Compound	Symmetry	System	Functional	Work function [eV]
Pd4Pt4Mg (110) surface	I4/mmm	11.8 Å film	MVS	5.20